formula, space group, case, functional, remark, result
Mo3Al, Pm-3n, tungsten atom occupying an aluminum lattice site, DFT (r2SCAN), not checked against measurements, "formation energy relative to that of W's most stable site (extreme Mo-rich limit, where a native defect costs no energy) 0.00 eV; formation energy relative to that of W's most stable site (extreme Al-rich limit, where a native defect costs no energy) 2.43 eV; formation energy relative to that of W's most stable site (chemical potentials midway between their two extremes) 1.05 eV"
otherwise H-covered Si(001)-2×1, -, "reaction Si2H6(g) → SiH3* + SiH3* (dissociative adsorption; SiH3 goes to the Si atom and SiH3 to the C atom) at the two atoms of one dimer (bare Si and bare C), 2.36 nm² cell", transition-state theory on HSE06-D3(BJ)//r2SCAN+rVV10, r2SCAN+rVV10 missed its lab check on barriers, "log10 of the rate constant of crossing the barrier in s⁻¹ (from the adsorbed state, 800 °C) 10.0; log10 of the rate constant of crossing the barrier in s⁻¹ (from the adsorbed state, 1000 °C) 10.3"
gaseous Sr(O2CH), -, name: (formato)strontium, ωB97X-D3(BJ), -, Hirshfeld charge on the Sr atom 0.49 e; Hirshfeld charge on the formato ligand -0.49 e; Hirshfeld spin population on the Sr atom 0.97; Hirshfeld spin population on the formato ligand 0.03
amorphous InGaZnO4 quenched at 3 K/ps, -, "H atom (neighbours Ga at 1.61 Å (which has 4 O), In at 2.03 Å (5 O); nearest O at 2.48 and 2.65 Å) at an O vacancy holding one H (charge +1; as H on metal; the missing O was bonded to 1 In and 2 Ga; nearest metals Ga at 1.5 Å, Ga at 2.0 Å, In at 2.5 Å, In at 3.2 Å and Ga at 3.6 Å)", DFT (r2SCAN), "such values missed their lab check, which had only other elements; a learned potential made the glass; includes a lasting rearrangement of the glass", quadrupole coupling C_Q of ²H 0.092 MHz; field-gradient asymmetry η 0.09
gas-phase reaction MoOCl4 + SiF(OSiH3)3 → Mo(OSi(OSiH3)3)Cl4F, -, second reactant: a molecular model of a fluoride; surface modeled: silica, ωB97X-D3(BJ), -, Hirshfeld charge on the Mo in the product 0.86 e; Hirshfeld charge on the Si at the reaction site in the product 0.63 e
β-phase Si3N4 (0001) surface with areal densities of 6.0 NH2/nm² and 6.0 NH/nm², -, "band of the C-C stretch of CH bonded to two C and Hf (mixed with the bend of CH bonded to two C and Hf; the 2nd highest in wavenumber of 3 such; 6 modes per cell) at the reacting site after the step N-H* + Hf(MeCp)2Me(OMe) → N-Hf(MeCp)2(OMe)* + CH4, slab model with a cell area of 1.5 nm²", rev-vdW-DF2, the product may have lower forms, mean length of the stretching bonds 1.419 Å
bare alpha-Al2O3 (0001), -, "surface Al atom (bonded to 5 O; 1.5 Å below the adsorbate-free surface's top heavy atom) beside reacted BCl3 (split into BCl2 (on Al and O) and Cl (on Al)), areal coverage of 0.73 per square nanometer", r2SCAN+rVV10, other products may be lower, shortest bond length Al-O 1.80 Å; longest bond length Al-O 1.88 Å
gaseous borazine, -, -, ωB97M-V without VV10//ωB97X-D3(BJ), -, dipole moment 0.00 D; mean static electronic polarizability 9.21 Å³
a-Ga-Zn-O (cation ratio Ga:Zn = 1:2), -, "O atom (neighbours Zn at 1.93 Å (which has 3 O), Zn at 2.04 Å (4 O), Zn at 2.07 Å (4 O), Zn at 2.11 Å (4 O); 2.14 Å from the defect) at an O vacancy (charge +1; the missing O was bonded to 4 Zn; nearest metals Zn at 1.8 Å, Zn at 2.2 Å, Zn at 2.2 Å, Zn at 2.5 Å and Zn at 3.3 Å)", DFT (r2SCAN), a learned potential made the glass; it may ionize in a larger cell; this form is never the stable one in HSE06, net s spin on the atom (in its PAW sphere) 0.010 electrons; net p spin on the atom (in its PAW sphere) 0.044 electrons
Be + Hg system (two neutral atoms in free space), -, "lowest-energy state found, classical scattering from the repulsive branch, as a function of c.m. collision energy", scalar-relativistic PBE0, not checked against measurements, momentum-transfer cross section (at 100 eV) 2.63 Å²; momentum-transfer cross section (at 300 eV) 1.47 Å²; momentum-transfer cross section (at 1000 eV) 0.671 Å²; momentum-transfer cross section (at 3000 eV) 0.295 Å²
Al on In's site near the interface of amorphous Al2O3 on bixbyite In2O3(001), -, 1.1 Å into the bixbyite In2O3 from interface 1, TASK, one site in one model; shallow levels aren't counted, stable charge with the Fermi level at the VBM of bixbyite In2O3 1 e; stable charge with the Fermi level at the CBM of bixbyite In2O3 0.00 e
Rh(Me-amd) adsorbed on Si-terminated MnP-type RhSi(011) (axes b < a < c), -, "Me-amd: N,N'-dimethylacetamidinate", r2SCAN+rVV10//rev-vdW-DF2, the same calculation in rev-vdW-DF2 missed its lab check, "formation energy (against Rh(s), CH4(g), NH3(g) and H2(g)) 3.45 eV"